compound & space group & theory & result \\
\hline
VFePd4 & P4/mmm & r2SCAN & N_3d(EF) of V in states/(eV·V atom) 1.33; N_3d(EF) of Fe in states/(eV·Fe atom) 0.81; N_4d(EF) of Pd in states/(eV·Pd atom) 0.36 \\
SrAg & Pnma & r2SCAN & N_4d(EF) of Sr in states/(eV·Sr atom) 0.66; N_4d(EF) of Ag in states/(eV·Ag atom) 0.027 \\
Sr2Ir3Ge & R-3m & r2SCAN & N_4d(EF) of Sr in states/(eV·Sr atom) 0.14; N_5d(EF) of Ir in states/(eV·Ir atom) 0.74; N_4s(EF) of Ge in states/(eV·Ge atom) 0.075; N_4p(EF) of Ge in states/(eV·Ge atom) 0.26 \\
Ti2Ni9In & P4/mmm & r2SCAN & N_3d(EF) of Ti in states/(eV·Ti atom) 0.16; N_3d(EF) of Ni in states/(eV·Ni atom) 0.55; N_5s(EF) of In in states/(eV·In atom) 0.035; N_5p(EF) of In in states/(eV·In atom) 0.090 \\
ordered CaRuSn0.5Si0.5 & P4mm & r2SCAN & N_3d(EF) of Ca in states/(eV·Ca atom) 0.16; N_4d(EF) of Ru in states/(eV·Ru atom) 0.47; N_5s(EF) of Sn in states/(eV·Sn atom) 0.005; N_5p(EF) of Sn in states/(eV·Sn atom) 0.30; N_3p(EF) of Si in states/(eV·Si atom) 0.26 \\
CoNb3Se8 & Pmm2 & r2SCAN+rVV10 & N_3d(EF) of Co in states/(eV·Co atom) 0.43; N_4d(EF) of Nb in states/(eV·Nb atom) 1.09; N_4p(EF) of Se in states/(eV·Se atom) 0.16 \\
Sc2ZnSe & Cmcm & r2SCAN & N_3d(EF) of Sc in states/(eV·Sc atom) 1.03; N_3d(EF) of Zn in states/(eV·Zn atom) 0.025; N_4p(EF) of Se in states/(eV·Se atom) 0.050 \\
LaSbS & P4/nmm & r2SCAN+rVV10 & N_5d(EF) of La in states/(eV·La atom) 0.034; N_4f(EF) of La in states/(eV·La atom) 0.015; N_5s(EF) of Sb in states/(eV·Sb atom) 0.031; N_5p(EF) of Sb in states/(eV·Sb atom) 0.17; N_3p(EF) of S in states/(eV·S atom) 0.007 \\
La2IrCuSn4 & Amm2 & r2SCAN & N_5d(EF) of La in states/(eV·La atom) 0.45; N_4f(EF) of La in states/(eV·La atom) 0.097; N_5d(EF) of Ir in states/(eV·Ir atom) 0.36; N_3d(EF) of Cu in states/(eV·Cu atom) 0.11; N_5s(EF) of Sn in states/(eV·Sn atom) 0.045; N_5p(EF) of Sn in states/(eV·Sn atom) 0.26 \\
Y2Al3Sn & Pmm2 & r2SCAN & N_4d(EF) of Y in states/(eV·Y atom) 0.68; N_3p(EF) of Al in states/(eV·Al atom) 0.24; N_5s(EF) of Sn in states/(eV·Sn atom) 0.014; N_5p(EF) of Sn in states/(eV·Sn atom) 0.13 \\
Y6NS5 & C2/m & r2SCAN & N_4d(EF) of Y in states/(eV·Y atom) 0.59; N_2p(EF) of N in states/(eV·N atom) 0.054; N_3p(EF) of S in states/(eV·S atom) 0.064 \\
Heusler LiNi2Sn & - & r2SCAN & N_3d(EF) of Ni in states/(eV·Ni atom) 0.77; N_5s(EF) of Sn in states/(eV·Sn atom) 0.050; N_5p(EF) of Sn in states/(eV·Sn atom) 0.45 \\
Ni3Rh2 & R-3m & r2SCAN & N_3d(EF) of Ni in states/(eV·Ni atom) 0.96; N_4d(EF) of Rh in states/(eV·Rh atom) 0.78 \\
Ca2Cu15Zn2 & R-3m & r2SCAN & N_3d(EF) of Ca in states/(eV·Ca atom) 0.34; N_3d(EF) of Cu in states/(eV·Cu atom) 0.10; N_3d(EF) of Zn in states/(eV·Zn atom) 0.007 \\
Ta2Pd6Pt & C2/m & r2SCAN & N_5d(EF) of Ta in states/(eV·Ta atom) 0.81; N_4d(EF) of Pd in states/(eV·Pd atom) 0.26; N_5d(EF) of Pt in states/(eV·Pt atom) 0.27 \\
Mn3Ni2Si & Fd-3m & r2SCAN & N_3d(EF) of Mn in states/(eV·Mn atom) 0.44; N_3d(EF) of Ni in states/(eV·Ni atom) 0.45; N_3p(EF) of Si in states/(eV·Si atom) 0.36 \\
HoAgSn & P63mc & r2SCAN & N_5d(EF) of Ho in states/(eV·Ho atom) 0.23; N_4d(EF) of Ag in states/(eV·Ag atom) 0.025; N_5s(EF) of Sn in states/(eV·Sn atom) 0.003; N_5p(EF) of Sn in states/(eV·Sn atom) 0.076 \\
ScCu2Si3 & C2/m & r2SCAN & N_3d(EF) of Sc in states/(eV·Sc atom) 0.46; N_3d(EF) of Cu in states/(eV·Cu atom) 0.084; N_3p(EF) of Si in states/(eV·Si atom) 0.17 \\
V2Cr4Ga3C3 & C2/c & r2SCAN & N_3d(EF) of V in states/(eV·V atom) 0.77; N_3d(EF) of Cr in states/(eV·Cr atom) 0.96; N_4s(EF) of Ga in states/(eV·Ga atom) 0.022; N_4p(EF) of Ga in states/(eV·Ga atom) 0.095; N_2p(EF) of C in states/(eV·C atom) 0.087 \\
WNi6Zn & P4/mmm & r2SCAN & N_5d(EF) of W in states/(eV·W atom) 0.28; N_3d(EF) of Ni in states/(eV·Ni atom) 0.10; N_3d(EF) of Zn in states/(eV·Zn atom) 0.001 \\
BaSiAs3 & P1 & r2SCAN+rVV10 & N_5d(EF) of Ba in states/(eV·Ba atom) 0.096; N_3p(EF) of Si in states/(eV·Si atom) 0.040; N_4s(EF) of As in states/(eV·As atom) 0.013; N_4p(EF) of As in states/(eV·As atom) 0.23 \\
Hf6CoGe2 & P-62m & r2SCAN & N_5d(EF) of Hf in states/(eV·Hf atom) 0.94; N_3d(EF) of Co in states/(eV·Co atom) 0.93; N_4s(EF) of Ge in states/(eV·Ge atom) 0.014; N_4p(EF) of Ge in states/(eV·Ge atom) 0.22 \\
LuScNi4 & F-43m & r2SCAN & N_5d(EF) of Lu in states/(eV·Lu atom) 0.44; N_4f(EF) of Lu in states/(eV·Lu atom) 0.004; N_3d(EF) of Sc in states/(eV·Sc atom) 0.40; N_3d(EF) of Ni in states/(eV·Ni atom) 0.47 \\
ordered BaSn1.5Ge0.5 & Pmm2 & r2SCAN & N_5d(EF) of Ba in states/(eV·Ba atom) 0.37; N_5s(EF) of Sn in states/(eV·Sn atom) 0.089; N_5p(EF) of Sn in states/(eV·Sn atom) 0.35; N_4s(EF) of Ge in states/(eV·Ge atom) 0.10; N_4p(EF) of Ge in states/(eV·Ge atom) 0.35 \\
MgVPd6 & P4/mmm & r2SCAN & N_3d(EF) of V in states/(eV·V atom) 0.95; N_4d(EF) of Pd in states/(eV·Pd atom) 0.60 \\
Cr2CAs & P63/mmc & r2SCAN & N_3d(EF) of Cr in states/(eV·Cr atom) 0.54; N_2p(EF) of C in states/(eV·C atom) 0.13; N_4s(EF) of As in states/(eV·As atom) 0.026; N_4p(EF) of As in states/(eV·As atom) 0.38 \\
Ca2Pt3ZnGe4 & P-4m2 & r2SCAN & N_3d(EF) of Ca in states/(eV·Ca atom) 0.32; N_5d(EF) of Pt in states/(eV·Pt atom) 0.30; N_3d(EF) of Zn in states/(eV·Zn atom) 0.017; N_4s(EF) of Ge in states/(eV·Ge atom) 0.059; N_4p(EF) of Ge in states/(eV·Ge atom) 0.43 \\
LaY3Mg & C2/m & r2SCAN & N_5d(EF) of La in states/(eV·La atom) 0.81; N_4f(EF) of La in states/(eV·La atom) 0.11; N_4d(EF) of Y in states/(eV·Y atom) 0.87 \\
MnCo5Pt6 & P2/m & r2SCAN & N_3d(EF) of Mn in states/(eV·Mn atom) 0.23; N_3d(EF) of Co in states/(eV·Co atom) 0.84; N_5d(EF) of Pt in states/(eV·Pt atom) 0.30 \\
RuCuSn4 & I4/mcm & r2SCAN & N_4d(EF) of Ru in states/(eV·Ru atom) 0.57; N_3d(EF) of Cu in states/(eV·Cu atom) 0.25; N_5s(EF) of Sn in states/(eV·Sn atom) 0.069; N_5p(EF) of Sn in states/(eV·Sn atom) 0.35 \\
Sc4Ru2PdIn & R-3m & r2SCAN & N_3d(EF) of Sc in states/(eV·Sc atom) 0.31; N_4d(EF) of Ru in states/(eV·Ru atom) 0.26; N_4d(EF) of Pd in states/(eV·Pd atom) 0.14; N_5s(EF) of In in states/(eV·In atom) 0.034; N_5p(EF) of In in states/(eV·In atom) 0.37 \\
Fe2CoSn3 & Cmmm & r2SCAN & N_3d(EF) of Fe in states/(eV·Fe atom) 0.68; N_3d(EF) of Co in states/(eV·Co atom) 0.75; N_5s(EF) of Sn in states/(eV·Sn atom) 0.058; N_5p(EF) of Sn in states/(eV·Sn atom) 0.30 \\